InAs, Sn substitutional on As (Sn_As), 1 × 10^20 defects per cm^3, each with charge +1 and 2 unpaired electrons, no phonon scattering by free carriers / r2SCAN + T-matrix and Boltzmann transport (remark: this method missed its lab check on dopants that give free carriers; leaves out scattering by the defect's spin or reorientation; rough, as its electronic state depends on the k-points; the host's gap nearly or wholly closes in this functional; sensitive to a small gap between the defect's levels) / phonon thermal conductivity at 300 K with the defect's mass mismatch but unchanged force constants: 22.0 W/m-K
AlSb, O substitutional on Sb (O_Sb), 1×10²⁰ cm⁻³ defects in the +1 charge state, O displaced from the lattice site on relaxation, without phonon–carrier scattering / PBEsol (partly with r2SCAN force constants) + T-matrix and Boltzmann transport (remark: the same calculation in r2SCAN missed its lab check on dopants that give free carriers; the defect's scattering is probably a little low) / κ_lat at 300 K with the defect modeled as a pure force-constant perturbation: 10.4 W/m-K
GaN, B substitutional on N (B_N), charge state -1, 1 unpaired electron, free-carrier scattering neglected, defect concentration 1×10²⁰ cm⁻³, directionally averaged / r2SCAN + T-matrix and Boltzmann transport (remark: this method missed its lab check on dopants that give free carriers; leaves out scattering by the defect's spin or reorientation; the change in the bonds probably reaches beyond the atoms calculated) / phonon thermal conductivity at 300 K with the defect's mass mismatch but unchanged force constants: 240 W/m-K
zinc-blende ZnSe (space group F-43m), interstitial Fe, charge +1, 3 unpaired electrons, no free-carrier scattering, 1e20 defects/cm³ / HSE06 (partly with r2SCAN force constants) + T-matrix and Boltzmann transport (remark: the same calculation in r2SCAN missed its lab check on dopants that give free carriers; the defect's scattering is probably a little low; leaves out scattering by the defect's spin or reorientation) / κ_lat at 300 K with boundary scattering (L = 20 nm): 3.54 W/m-K / κ_lat at 300 K with boundary scattering (L = 100 nm): 6.60 W/m-K / κ_lat at 300 K with boundary scattering (L = 1000 nm): 10.7 W/m-K
zinc-blende BP, H substitutional on P (H_P), defect charge +2, H in a relaxed off-site position, scattering by free carriers excluded / HSE06 (partly with r2SCAN force constants) + T-matrix and Boltzmann transport (remark: the same calculation in r2SCAN missed its lab check on dopants that give free carriers; rough, as it's largely extrapolated to long waves; from a small supercell, whose images affect the defect strongly) / κ_lat(300 K) at a defect concentration of 1×10²¹ cm⁻³: 44.1 W/m-K
Si, Cu interstitial (Cu_i), charge-neutral paramagnetic centers with 1 unpaired electron, N_def = 1×10^20 cm^-3 / HSE06 (partly with r2SCAN force constants) + T-matrix and Boltzmann transport (remark: the same calculation in r2SCAN missed its lab check; leaves out scattering by the defect's spin or reorientation) / phonon thermal conductivity at 300 K including only the defect's force-constant perturbation and not its mass: 130 W/m-K
α-Ga2O3, Cr substitutional on Ga (Cr_Ga), neutral charge state, spin moment 3 μ_B, defect density 1×10²⁰ cm⁻³, orientationally averaged / PBEsol (partly with r2SCAN force constants) + T-matrix and Boltzmann transport (remark: the same calculation in r2SCAN missed its lab check; leaves out scattering by the defect's spin or reorientation) / κ_lat at 300 K with boundary scattering (L = 20 nm): 5.60 W/m-K / κ_lat at 300 K with boundary scattering (L = 100 nm): 8.63 W/m-K / κ_lat at 300 K with boundary scattering (L = 1000 nm): 12.6 W/m-K
rutile SnO2, Mg substitutional on Sn (Mg_Sn), q = -1, 1 unpaired spin, defect density 1e20 cm⁻³, without phonon-carrier scattering / PBEsol (partly with r2SCAN force constants) + T-matrix and Boltzmann transport (remark: the same calculation in r2SCAN missed its lab check on dopants that give free carriers; the defect's scattering is probably a little low; leaves out scattering by the defect's spin or reorientation; the change in the bonds probably reaches beyond the atoms calculated; sensitive to a small gap between the defect's levels) / 300 K lattice thermal conductivity k_⊥c: 23.9 W/m-K / phonon thermal conductivity parallel to the c-axis at T = 300 K: 32.6 W/m-K
ZnTe, H interstitial (H_i), 1×10²⁰ cm⁻³ of defects in the -1 charge state, neglecting phonon-carrier scattering / r2SCAN + T-matrix and Boltzmann transport (remark: this method missed its lab check on dopants that give free carriers; the defect's scattering is probably a little low; rough, as an atom is too loosely held to be harmonic) / κ_lat at 300 K with boundary scattering (L = 20 nm): 2.25 W/m-K / κ_lat at 300 K with boundary scattering (L = 100 nm): 3.81 W/m-K / κ_lat at 300 K with boundary scattering (L = 1000 nm): 5.58 W/m-K
bixbyite In2O3 (space group Ia-3), Mo on In's site, C2-symmetric In site, charge +2, 1 unpaired electron, no free-carrier scattering, 1e20 defects/cm³ / HSE06 (partly with r2SCAN force constants) + T-matrix and Boltzmann transport (remark: the same calculation in r2SCAN missed its lab check on dopants that give free carriers; the defect's scattering is probably a little low; leaves out scattering by the defect's spin or reorientation) / κ_lat at 300 K with boundary scattering (L = 20 nm): 3.41 W/m-K / κ_lat at 300 K with boundary scattering (L = 100 nm): 5.49 W/m-K / κ_lat at 300 K with boundary scattering (L = 1000 nm): 9.11 W/m-K
3C-SiC (space group F-43m), Fe substitutional on C (Fe_C), +3 charge state with 3 unpaired spins, iron displaced to an interstitial-like position next to its vacated site, excluding scattering by free carriers / HSE06 (partly with r2SCAN force constants) + T-matrix and Boltzmann transport (remark: the same calculation in r2SCAN missed its lab check on dopants that give free carriers; the defect's scattering is probably a little low; leaves out scattering by the defect's spin or reorientation; may not be converged in the phonon mesh; from a small supercell, whose images affect the defect strongly) / lattice heat conductivity for 1 × 10¹⁷ defects per cubic centimetre at 300 K: 537 W/m-K / κ_ph (T = 300 K, n_def = 1 × 10¹⁸ cm⁻³): 508 W/m-K / lattice heat conductivity for 1 × 10¹⁹ defects per cubic centimeter at 300 K: 370 W/m-K / κ_latt(300 K) at a defect concentration of 1×10²⁰ cm⁻³: 179 W/m-K
AlN, Co interstitial (Co_i), q = +1, 2 unpaired e⁻, directional avg., excl. free-carrier scattering / PBEsol (partly with r2SCAN force constants) + T-matrix and Boltzmann transport (remark: the same calculation in r2SCAN missed its lab check on dopants that give free carriers; the defect's scattering is probably a little low; leaves out scattering by the defect's spin or reorientation) / lattice heat conductivity for 1 × 10¹⁷ defects per cubic centimetre at 300 K: 312 W/m-K / κ_ph (T = 300 K, n_def = 1 × 10¹⁸ cm⁻³): 305 W/m-K / lattice heat conductivity for 1 × 10¹⁹ defects per cubic centimeter at 300 K: 260 W/m-K / κ_latt(300 K) at a defect concentration of 1×10²⁰ cm⁻³: 139 W/m-K / κ_lat(300 K) at a defect concentration of 1×10²¹ cm⁻³: 46.3 W/m-K
C (space group Fd-3m), La substitutional (La_C), charge-neutral paramagnetic centers with 1 unpaired electron, N_def = 1×10^20 cm^-3 / HSE06 (partly with r2SCAN force constants) + T-matrix and Boltzmann transport (remark: the same calculation in r2SCAN missed its lab check; leaves out scattering by the defect's spin or reorientation; rough, as its electronic state depends on the k-points; the force constants are rough) / κ_lat at 300 K with boundary scattering (L = 20 nm): 59.2 W/m-K / κ_lat at 300 K with boundary scattering (L = 100 nm): 147 W/m-K / κ_lat at 300 K with boundary scattering (L = 1000 nm): 248 W/m-K
ZnInGaO4 (space group R3m), Ce on In's site, ordered model, charge +1, no free-carrier scattering, averaged over directions / HSE06 (partly with r2SCAN force constants) + T-matrix and Boltzmann transport (remark: the same calculation in r2SCAN missed its lab check on dopants that give free carriers; the defect's scattering is probably a little low; the real, disordered material conducts heat much less well) / lattice heat conductivity for 1 × 10¹⁷ defects per cubic centimetre at 300 K: 24.6 W/m-K / κ_ph (T = 300 K, n_def = 1 × 10¹⁸ cm⁻³): 24.6 W/m-K / lattice heat conductivity for 1 × 10¹⁹ defects per cubic centimeter at 300 K: 24.4 W/m-K / κ_latt(300 K) at a defect concentration of 1×10²⁰ cm⁻³: 22.6 W/m-K / κ_lat(300 K) at a defect concentration of 1×10²¹ cm⁻³: 16.2 W/m-K
beta-Si3N4, K substitutional on Si (K_Si), charge state -3, off-site K (interstitial–vacancy-like), free-carrier scattering neglected, directionally averaged / r2SCAN + T-matrix and Boltzmann transport (remark: this method missed its lab check on dopants that give free carriers; the defect's scattering is probably a little low; rough, as it's largely extrapolated to long waves; this method makes the pure crystal's conductivity far too high; rough, as a distortion around the defect is nearly unstable) / κ_lat(300 K) at a defect concentration of 1×10²¹ cm⁻³: 28.4 W/m-K
Ge, P interstitial (P_i), q = -1, no scattering by free electrons or holes / PBEsol (partly with r2SCAN force constants) + T-matrix and Boltzmann transport (remark: the same calculation in r2SCAN missed its lab check on dopants that give free carriers; rough, as its electronic state depends on the k-points; the host's gap nearly or wholly closes in this functional; rough, as an atom is too loosely held to be harmonic; sensitive to a small gap between the defect's levels) / lattice heat conductivity for 1 × 10¹⁷ defects per cubic centimetre at 300 K: 49.7 W/m-K / κ_ph (T = 300 K, n_def = 1 × 10¹⁸ cm⁻³): 48.0 W/m-K / lattice heat conductivity for 1 × 10¹⁹ defects per cubic centimeter at 300 K: 39.4 W/m-K / κ_latt(300 K) at a defect concentration of 1×10²⁰ cm⁻³: 22.0 W/m-K / κ_lat(300 K) at a defect concentration of 1×10²¹ cm⁻³: 8.05 W/m-K